CaF$_2$ in Fm-3m, V$_\text{Ca}$ (q = 0) center, 24-atom supercell, F-rich conditions by DFT (PBEsol) -> formation energy 2.09 eV
Ba$_2$Hf$_7$O$_{16}$ in R-3, V$_\text{Hf}$ (q = 0) center (6-fold site), relative to the pure elements, supercell of 25 atoms by optB88-vdW (remark: doubtful: it includes the strain energy of another functional's geometry) -> formation energy 18.77 eV
Ge3Si3N8 in Cc, neutral Si-on-Ge antisite (site 2 of 3), 28-atom cell, from the pure elements by DFT (PBE) -> formation energy -2.31 eV
ordered Si$_{0.5}$Sn$_{0.5}$ in Ama2, H$_\text{i}$ (q = 0) center, 48-atom supercell, Sn-rich conditions by r2SCAN meta-GGA -> formation energy 0.37 eV
zinc-blende InSb in F-43m, neutral Li interstitial, 32-atom cell, Sb-rich by DFT-LDA (remark: doubtful: it includes the strain energy of another functional's geometry) -> formation energy -0.80 eV
ScCdInO$_4$ in R3m, V$_\text{Cd}$ (q = 0) center, relative to the pure elements, supercell of 28 atoms by DFT (PBEsol) -> formation energy 5.34 eV
ordered Ge$_{2.5}$Si$_{0.5}$N$_4$ in I-4, Si$_\text{i}$ (q = 0) center, relative to the pure elements, supercell of 28 atoms by AM05 (remark: doubtful: it includes the strain energy of another functional's geometry) -> formation energy 5.08 eV
SnSiO4 in Cmmm, neutral Sn-on-Si antisite, 24-atom cell, from the pure elements by DFT (PBEsol) (remark: doubtful) -> formation energy 3.11 eV
NbWSSe$_3$ in P3m1, W$_\text{i}$ (q = 0) center, relative to the pure elements, supercell of 24 atoms by PBE+D3(BJ) -> formation energy 1.75 eV
ScCu2GaO4 in P-3m1, neutral Sc-on-Cu antisite, 32-atom cell, from the pure elements by r²SCAN+D3(BJ)-ATM -> formation energy -1.26 eV
ZrTe$_5$ in Cmcm, V$_\text{Zr}$ (q = 0) center, 36-atom supercell, Te-rich conditions by r²SCAN+D3(BJ) (remark: doubtful) -> formation energy 1.63 eV
LiAgAu2I8 in P-1, neutral Au vacancy (site 2 of 2), 24-atom cell, from the pure elements by PBEsol+D3(BJ) (remark: doubtful: it includes the strain energy of another functional's geometry) -> formation energy 1.02 eV